Q: What does r2SCAN-D4//ωB97X-D3(BJ) give for gaseous NiCl2 (name: nickel dichloride) (remark: not checked against measurements; this method's vertical and adiabatic electronic energies are in an impossible order, so at least one is poor)?
A: The vertical ionisation energy (VIE) is 10.76 eV.

Q: What does HISS give for a near-interfacial H_i defect in a heterostructure of HfO₂/SiO₂ on Si₀.₇₅Ge₀.₂₅(001) epitaxially strained to Si (0.3 Å into the amorphous SiO2 from interface 4, the lower (001) face of Si0.75Ge0.25 against SiO2, bonded to 1 O at charge +1, bonded to 1 Si at charge -1) (remark: one site in one model; not converged with the cell's size; its depth differs with its charge; the same calculation in HSE06 missed its lab check)?
A: The ε(+1/-1) − E_VBM, Si₀.₇₅Ge₀.₂₅ is 0.30 eV.

Q: What does HISS give for interstitial O near the interfaces of SiO₂ on 4H-SiC(0001) and (000-1) (4.6 Å into the 4H-SiC from interface 1, the Si face, (0001), of 4H-SiC against SiO2, bonded to 1 C + 1 Si at charge 0, bonded to 3 Si at charge -2) (remark: one site in one model; shallow levels aren't counted)?
A: The q(EF = E_VBM), 4H-SiC is 0.00 e and the lowest-formation-energy charge state at the 4H-SiC conduction band minimum is -2 e.

Task: estimate the harmonic transition-state theory on RPBE//rev-vdW-DF2 result for CH₃CHCHC* → CH₃CCHC* + H* on Ir(100).
Answer: log10 of the forward rate constant in s⁻¹ at 200 °C 6.1, log10 of the forward rate constant in s⁻¹ at 300 °C 7.3, log10 of the forward rate constant in s⁻¹ at 400 °C 8.1 and lg(k_rev/s⁻¹) at 300 °C, site-normalised, unit coverages 5.9

Task: estimate the rev-vdW-DF2//r2SCAN+rVV10 result for WCl₅ adsorbed on an α-cristobalite SiO₂(101) slab carrying 4.9 Si-CH₃ per nm² (coverage 0.61 per nm², intact) (remark: not checked against measurements; at best metastable, as a reacted form is lower in r2SCAN+rVV10).
Answer: energy of adsorption, negative when adsorption is favorable -0.32 eV

Task: estimate the DD-r2SCAN result for the (Hᵢ + Vac_Ga) complex in β-Ga₂O₃ (on the Ga site with 4 O neighbours at a mean 1.84 Å, net spin 1 μB at charge +1 and 2 μB at charge 0, in a metastable form at charge +1) (remark: may be a broken-symmetry spin state; one charge is never the lowest (negative U); the spin is unsure; such values missed their lab check).
Answer: Eem for electron capture at q = +1 (vertical, if radiative) 2.36 eV and E_opt (vertical), electron photoionization to the conduction band from charge 0 5.16 eV

Q: What does HISS give for an O vacancy near the interface of SiO2 on Si0.75Ge0.25(001) strained to Si (0.4 Å into the amorphous SiO2 from interface 1, at a site bonded to 2 Si) (remark: one site in one model; shallow levels aren't counted)?
A: The stable charge state for EF from EV to EC in Si₀.₇₅Ge₀.₂₅ is 0.00 e.

Q: What does LAK on r2SCAN geometries give for a Ga atom (bonded to 5 O at 1.82 to 2.10 Å) in amorphous ternary oxide containing indium and gallium in a mole ratio of 1 to 1 (defect-free, quenched sample 6) (remark: such values missed their lab check; a learned potential made the glass)?
A: The ⁷¹Ga quadrupole coupling C_Q (eQV_zz/h) is -16.7 MHz.

Q: What does DD-PBE0 on HSE06 geometries give for W_Ga in ZnGaInO₄ in No. 10 (Ga and Zn ordered in rows, charge +1, spin 1, about Cs symmetry, nucleus: Ga with 5 O at 1.86 to 2.17 Å, 3.36 Å from the atom with the most spin, mean of 2 alike) (remark: the isotropic part lacks core polarization)?
A: The ⁶⁹Ga isotropic hyperfine coupling is 13.7 MHz and the ⁶⁹Ga anisotropic hyperfine parameter b (A∥ = a + 2b) is 0.59 MHz.

Task: estimate the PBEsol on HSE06 geometries result for Ag on In's site in bixbyite In2O3 in Ia-3 (charge +1, spin 1/2, on the In site with 6 O at a mean 2.18 Å, about Ci symmetry, nucleus: In with 6 O at 2.11 to 2.22 Å, 3.84 Å from the atom with the most spin, mean of 2 alike).
Answer: NQCC of ¹¹⁵In -127 MHz and atomic spin population (Voronoi partitioning) 0.001 electrons

Q: What does LC-ωPBE-D3(BJ)/SMD//B3LYP-D4 give for Si-O bond breaking by H₃PO₄(aq) in SiO₂ modeled as a Si(OH)₃-OSi(OH)₃ cluster (1 further explicit water, etchant at 1 mol/L, associative path) (remark: this method missed its lab check)?
A: The Gibbs free energy of association of the separated reactants into the reactant complex at 25 °C is -4.3 kJ mol⁻¹, the first transition-state free energy with respect to infinitely separated reactants (silicon–oxygen bond formation and hydrogen transfer, 25 °C) is 61.7 kJ mol⁻¹, the free-energy difference at 25 °C (first intermediate, an adduct, minus separated reactants) is 31.2 kJ mol⁻¹, the free energy of the second transition state (2 hydrogen transfers) with respect to the isolated reactants at 25 °C is 70.5 kJ mol⁻¹, the relative Gibbs energy of the adduct INT2 (25 °C, separated reactants as zero) is 53.0 kJ mol⁻¹ and the Gibbs energy ΔG of the Si–O bond-breaking transition state TS3 at 25 °C referenced to infinitely separated reactants is 63.5 kJ mol⁻¹.

Task: estimate the rev-vdW-DF2 result for bilayer CaBr₂ with CdI₂-type layers in parallel AbC AbC registry (sites lettered from the bottom, anions in capitals) (remark: not checked against measurements).
Answer: interlayer shear mode (SM) frequency for rigid layers 14.8 cm⁻¹ and interlayer breathing mode frequency in the rigid-layer approximation 28.8 cm⁻¹

Task: estimate the HISS result for self-trapped holes (a peroxide at charge +2) in amorphous In-Ga-Zn oxide (In:Ga:Zn = 4:2:3) (Fermi level at the conduction band minimum, against the perfect film) (remark: a learned potential made the glass; not checked against measurements, and a related check on crystals missed).
Answer: standard deviation over sites of the formation energy at the VBM, charge +2 0.39 eV

Q: What does PBEsol at r2SCAN's lattice give for N on O's site next to a vacancy of Sc in cubic Sc2O3 in Ia-3 (charge -3, C1 symmetry, local vibrational mode: the only one found about its light atoms, mainly a stretch of Sc-N) (remark: its lab check passed, but had no case like this; the defect has a further local mode, which wasn't calculated; may lie within the host's longitudinal optical band)?
A: The harmonic vibrational frequency is 696 cm⁻¹.

Task: estimate the r²SCAN result for Zr migration by the interstitial mechanism in Si2N2O in Cmc21 (path: the lowest for long-range travel along one line, charge +2) (remark: the supercell may bias an open shell's anisotropy; not checked against measurements).
Answer: lowest eigenvalue of the saddle-point elastic dipole tensor relative to the orientation-averaged ground state (positive for lattice expansion) -2.5 eV, middle principal value of the elastic dipole difference between the transition state and the orientational average of the ground state, positive for expansion 3.0 eV and largest principal value of the saddle-point elastic dipole tensor relative to the orientationally averaged ground-state dipole tensor (positive for lattice expansion) 7.8 eV

Q: What does r2SCAN+rVV10 give for a short-circuited TiN(111)/Hf₀.₅Zr₀.₅O₂(001)/TiN(111) capacitor with a polar Pca2_1 film and Ti-terminated electrodes (8 cation planes thick, ordered alloy, rock-salt TiN strained to fit the film, single domain, polarization counted from cubic fluorite, with Sn in place of all the outermost cations at its top interface, polarized toward the top interface, at the interface that the polarization points toward) (remark: not checked against measurements; an interface reacted)?
A: The interfacial separation (outermost film cations to first electrode plane) is 2.63 Å, the out-of-plane buckling of the electrode's atomic layer adjacent to the film is 0.16 Å, the net charge of the nearer electrode half by Bader partitioning, normalised to interface area is 9.15 e/nm², the mean O Bader charge (outermost O sites of the film) is -1.34 e and the z(outermost O) − z(outermost cations) in the film (z pointing outward) is 1.62 Å.